DFT results

| Formula | Space group | System | Theory | Remark | Result |
|---|---|---|---|---|---|
| amorphous In-Ga-O (In:Ga = 1:5) containing one interstitial O2 molecule | - | mean over positions adjacent to cavities, electron chemical potential at the CBM, measured from O2 gas | DFT (r2SCAN) | a learned potential made the glass; not checked against measurements, and a related check on crystals missed; without dispersion | defect formation energy E^f[X^q] for q = 0 0.64 eV; defect formation energy E^f[X^q] for q = -1 -0.19 eV; defect formation energy E^f[X^q] for q = -2 -0.71 eV |
| CH2CH2CO* + O* → CHCH2CO* + OH* step on the (100) surface of Ir | - | - | optB88-vdW//rev-vdW-DF2 | not checked against measurements | reaction energy for separately adsorbed reactants and products -0.21 eV |
| Zr2Al2O7 (amorphous) | - | one H2 molecule, site of lowest insertion energy in one supercell, nearest atom of the unperturbed glass 2.57 Å from its center, tightest contact H–O 2.24 Å | r2SCAN on r2SCAN+rVV10 geometries | not checked against measurements; a learned potential made the glass; for the intact gas, which may also react with the glass | dissolution energy (referenced to the free gas, negative if favorable) 0.15 eV |
| clean monoclinic ZrO2(-111) surface | - | Si atom (bonded to H and 3 N, and to O of the surface) of intact adsorbed SiH(NMe2)3, at a coverage of 0.75/nm² | PBEsol ΔSCF on r2SCAN+rVV10 geometries | not checked against measurements | Si 2p3/2 core-level binding energy shift relative to Si bonded to H and 3 N in SiH(NMe2)3 vapor -0.25 eV |
| a-InGaZnO (In:Ga:Zn = 1:3:6) | - | Zn atom (bonded to 4 O; to 3 O without the defect; 3.88 Å from the defect) at an O vacancy with one H 2.9 Å away (charge -1; as H on metal; the missing O was bonded to 1 Ga and 2 Zn; the metals nearest to the vacant site are Ga at 1.5 Å, Zn at 1.7 Å, Zn at 1.8 Å, Zn at 2.7 Å and Ga at 3.3 Å) | HSE06 on r2SCAN geometries | such values missed their lab check; a learned potential made the glass; metals trap two of the electrons, and in HSE06 such forms are almost never as stable as charge +1 | ⁶⁷Zn quadrupolar coupling constant C_Q 27.9 MHz |
| HfO4Zr | Pc | missing oxygen atom neighboring a silicon atom occupying a hafnium lattice site, polar orthorhombic phase, Hf and Zr in alternate (001) planes, charge -1, spin 1/2, on the O site with 2 Hf and 1 Zr at a mean 2.11 Å, about C1 symmetry, nucleus: O with 2 Zr at 2.05 to 2.13 Å and 1 Hf at 2.09 Å, 3.04 Å from the atom with the most spin | PBEsol on HSE06 geometries | - | isotropic hyperfine parameter a for ¹⁷O -7.71 MHz; A_dip(¹⁷O) (A∥ = A_iso + 2A_dip) -0.98 MHz; ¹⁷O C_Q 1.34 MHz; local spin population from Voronoi analysis 0.018 electrons |
| initially bare 4H-SiC(11-20), after adsorbing 7.5 S per nm² | - | removal of one surface atom as Si(g), 1.07 nm² cell | r2SCAN+rVV10 | not checked against measurements; an upper bound | removal energy at the easiest site found, with any ligands taken from the surface 8.15 eV |
| CdMg3Te4 | P-43m | niobium atom occupying a cadmium lattice site, alloy with an ordered atomic arrangement | r2SCAN+rVV10 with HSE06 band edges | spin-orbit coupling matters here, and is left out; less sure for a partly filled d or f shell; the host's gap may be too narrow | (+2/+1) CTL above the VBM 0.34 eV; (+2/+1) CTL below the CBM 2.41 eV; (+1/0) CTL above the VBM 1.95 eV; (+1/0) CTL below the CBM 0.80 eV |
| amorphous SiOCN network in which 11% of the atoms are hydrogen (simulation cell Si40O40N18C10H14) | - | reaction Si-C + HCl → Si-Cl + H-C of one molecule with one Si-C bond, at a typical Si–C linkage of 1.88 Å, target Si bonded to 2 O and 2 C, leaving C to 2 H and 2 Si, with Si–C–X angles of 106°, 107° and 120° | rev-vdW-DF2 on r2SCAN+rVV10 geometries | the same calculation in r2SCAN+rVV10 missed its lab check on reaction energies; the glass is a bond-switching model | energy of the product minus that of the free molecule plus the empty glass 0.04 eV |
| gold interstitial in amorphous HfSiO4 | - | averaged over the lowest-energy site in each cell | r2SCAN+rVV10 on r2SCAN geometries | not checked against measurements; a learned potential made the glass | (+3/+2) CTL above the VBM 0.25 eV; (+2/+1) CTL above the VBM 0.39 eV; (+1/-1) CTL above the VBM 2.60 eV |
| CH3CHCHC* → CH2CHCHC* + H* on Al/Ru-terminated RuAl(110) | - | - | harmonic transition-state theory on optB88-vdW//rev-vdW-DF2 | the same calculation in rev-vdW-DF2 missed its lab check on barriers | lg(k_fwd/s⁻¹) at 200 °C 6.4; lg(k_fwd/s⁻¹) at 300 °C 7.3; lg(k_fwd/s⁻¹) at 400 °C 8.0; common logarithm of the rate constant of the back reaction in s⁻¹ per site, at 300 °C and unit coverages 6.7 |
| (110) face of rutile SnO2 without adsorbates | - | ligand transfer O* + MoF6 → O-MoF5* + F*, which hands F to a top Sn atom (originally bonded to 5 O), 1.29 nm² supercell | ωB97M-V//r2SCAN+rVV10 | not checked against measurements; sensitive to the slab's thickness | E_ads before reaction (negative = bound) -1.74 eV; energy change from the separated reactants to the product -2.10 eV; best-site reaction energy, ΔE_r, with the separated reactants as the zero of energy -2.54 eV |
| the gas-phase ion-pair formation e⁻ + CoCp(thf) → Co(thf)⁺ + Cp⁻ + e⁻ | - | thf: tetrahydrofuran | PBE0-D3(BJ)//ωB97X-D3(BJ) | not checked against measurements | 0 K thermochemical threshold energy 7.37 eV |
| a-Ga2O3 | - | O atom (bonded to 3 Ga; 3.90 Å from the defect) at an O vacancy (charge +2; the missing O was bonded to 3 Ga; nearest metals Ga at 1.6 Å, Ga at 2.0 Å, Ga at 2.1 Å, Ga at 3.6 Å and Ga at 3.6 Å) | HSE06 on r2SCAN geometries | such values missed their lab check; a learned potential made the glass; includes a lasting rearrangement of the glass | ¹⁷O quadrupole coupling C_Q (eQV_zz/h) 2.95 MHz |
| free-standing wurtzite (P6_3mc) ZnO(0001) slab with 7 cation layers | - | 2×2 lateral cell, 2 adsorbed OH⁻ on the positive polar face and 2 H⁺ on the negative one, 1 Be on Zn sites per 36 Å² in the central layers of the film | r2SCAN+rVV10 | not checked against measurements | solution energy (taking up wurtzite BeO and giving off wurtzite ZnO) 0.728 eV per Be |
| the gas-phase dissociation TiF3(NMe2)⁺ → TiF3 + NMe2⁺ (rearranged) | - | - | ωB97M-V//ωB97X-D3(BJ) | not checked against measurements; unsure, as CCSD(T) disagrees | dissociation energy at 0 K -0.02 eV |
| Al2O3 | R-3c | cleavage through a sheet of interstitial H in the (01-12) plane, corundum-type structure, 4.1 H per nm² or 1 per primitive cell of the plane, neutral cell, cut between atomic planes 1.35 Å apart, with O outermost on both sides | r2SCAN+rVV10 on r2SCAN geometries | not checked against measurements; may depend on the slab's thickness | segregation energy per H atom from the bulk to the relaxed fracture surface (negative for an embrittler) -2.08 eV; relative change in relaxed work of separation with respect to the pure crystal -31.2 %; energy per unit cross-sectional area to cleave into two relaxed surfaces 3.03 J/m2 |
| nitrogen vacancy near the Si3N4/GaN(1-100) interface | - | at a depth of 0.5 Å in the GaN from interface 2, with 3 Ga + 1 Si as nearest neighbors | DFT (r2SCAN) | one site in one model; the same calculation in HSE06 missed its lab check | ε(+1/0) − E_VBM, GaN 1.77 eV; ε(0/-1) − E_VBM, GaN 1.90 eV |
| ScAl | Pm-3m | Cr on Al's site | RPBE on r2SCAN geometries | - | Cr magnetic moment 2.57 μB |
| reactant complex for gas-phase abstraction from SnCl2 by CH3 to give SnCl and CH3Cl | - | total electron spin 1/2 | ωB97X-D3(BJ) | - | length of the Sn–Cl bond that is cleaved in the reaction 2.33 Å; Mayer bond order (MBO) of the Sn–Cl bond cleaved during the reaction 0.97; C–Cl distance (bond formed in the reaction) 3.57 Å; C–Cl Mayer BO (bond made in the reaction) 0.03 |
| hydroxylated α-cristobalite SiO2(101) (single silanols, 4.9 OH/nm²) | - | band of the bend of OH bonded to Si (the higher in wavenumber of 2 such; one mode per cell) at the reacting site before the step Zn-O-H* + HfCl4 → Zn-O-HfCl3* + HCl (earlier: ZnMe2 binds at O-H and loses Me as CH4, then H2O replaces the grafted group's Me with OH, releasing CH4), 1.6 nm² surface cell | r2SCAN+rVV10 | not checked against measurements | infrared intensity per cell for polarization perpendicular to the surface 17 km/mol |
| gas-phase dissociative ionization e⁻ + MnCp(C2H4)(CO)2 → MnCp(C2H4)(CO) + CO⁺ + 2 e⁻ | - | - | B2GP-PLYP-D3(BJ)//ωB97X-D3(BJ) | not checked against measurements; the double hybrid and the other functionals disagree; a ground state's spin is unsure; spin-contaminated | 0 K thermochemical threshold energy 16.91 eV |
| gas-phase dissociation CoCp(SMe2) → CoCp + Me2S | - | - | B2GP-PLYP-D3(BJ)//ωB97X-D3(BJ) | not checked against measurements | bond dissociation energy at 0 K 1.53 eV |
| AlN | - | missing aluminum atom neighboring a calcium atom occupying an aluminum lattice site, net spin moment: 0 μB for charge 0, 1 μB for charge -1 | DD-r2SCAN | a lower electronic state was found; such barriers missed their lab check, and real ones can be far lower | Marcus activation energy for electron capture by the defect in charge state 0 1.90 eV; classical hole capture barrier at charge -1 from the configuration coordinate diagram 0.68 eV; Marcus activation energy for hole capture by the defect in charge state -1 0.33 eV |
| clean Mo(110) | - | F atom (bonded to 3 Mo of the surface; one of 4 alike) of reacted SF4 (split into S (on Mo) and 4 × F (on Mo)), at a coverage of 0.89/nm² | RPBE ΔSCF on r2SCAN+rVV10 geometries | not checked against measurements; other products may be lower | ΔE_B(F 1s) + Φ(adsorbate-free surface), relative to the average over 4 F bonded to S in gaseous SF4 -4.62 eV |
| wurtzite GaN | P63mc | Mg on Ga's site next to Zn on Ga's site, charge 0, spin 1, about Cs symmetry, nucleus: Ga with 4 N at 1.91 to 1.96 Å, 3.88 Å from the atom with the most spin, mean of 2 alike | hybrid DFT (HSE06) | probably depends on the cell's size; the isotropic part lacks core polarization | A_iso(⁶⁹Ga) -21.8 MHz; b(⁶⁹Ga) (axial hf term, A∥ = a + 2b) 1.09 MHz |
| a-InGaZnO (In:Ga:Zn = 1:4:1) | - | Zn atom (neighbours O at 1.95, 1.97, 2.03 and 2.07 Å; nearest metal Zn at 2.93 Å; 5.41 Å from the defect) at an O vacancy holding one H (charge 0; as H on metal; the missing O was bonded to 1 In and 2 Ga; nearest metals Ga at 1.7 Å, In at 2.2 Å, Ga at 2.9 Å, Ga at 3.2 Å and Ga at 3.6 Å) | HSE06 on r2SCAN geometries | not checked against measurements; a learned potential made the glass; it may ionize in a larger cell; the isotropic part lacks core polarization; this form is never the stable one in HSE06 | ⁶⁷Zn isotropic hf coupling 29.4 MHz; ⁶⁷Zn HFC tensor principal value of least magnitude 26.8 MHz; principal ⁶⁷Zn HFCC (middle in magnitude) 28.0 MHz; largest-magnitude principal value of the ⁶⁷Zn hyperfine tensor 33.4 MHz |
| splitting of CH3CH* into CH3* and CH* on the Ni2Al3(10-11) surface with aluminum as the outermost layer | - | - | r2SCAN+rVV10//rev-vdW-DF2 | not checked against measurements | reaction energy for separately adsorbed reactants and products -1.28 eV |
| amorphous TiSi2O6 | - | one He atom, at one cell's bottleneck, in a ring of 1 Ti, 7 Si and 8 O atoms, centred 1.73 Å from the nearest atom of the undisturbed glass, closest contact He to O 2.40 Å | r2SCAN+rVV10 | a learned potential made the glass | length of the activated jump 6.3 Å; largest net atomic displacement in the glass network on barrier crossing 0.1 Å; single-hop migration barrier from the shallower site (coarser settings) 0.26 eV; single-hop migration barrier from the deeper site (coarser settings) 0.27 eV |
| Co substituting for Cu at the coincidence interface of Al-terminated θ-CuAl2(001) with Ti(0001) | - | one solute atom per 1.08 nm², matched at 3:15 surface cells, rotated by 15°, Ti strained by 0.1% and -3.6% | DFT (r2SCAN) | not checked against measurements; an idealized interface, with no sites tried inside the Ti; the partner has distorted; the host has moments that may be an artifact; the interface was relaxed in a higher electronic state | solute segregation energy to the energetically preferred site from a substitutional site in bulk CuAl2 (negative if bound) -0.09 eV |
| [Ca(C2H4NO2)(OH)(H2O)5] in aqueous solution | - | capped trigonal prismatic, singlet, ligand bound by 1 carboxyl O; ligand, in any protonation state: glycinate | B3LYP-D4/C-PCM with no outer waters | - | largest harmonic vibrational wave number ν̃ 3852 cm-1 |
| the reaction H2* → 2 H* on Al/Ni-terminated NiAl(110) precovered with 4.3 N(CH3)2 per nm² | - | 0.94 nm² cell | harmonic transition-state theory on rev-vdW-DF2 | this method missed its lab check on clean surfaces' barriers; the barrier may be far too high, as the path may not begin at the reactant's lowest pose; any barrier to entering the layer is left out | log10 of the unblocked reaction probability per gas-surface encounter at 300 °C (no blocking by the layer) -3.7 |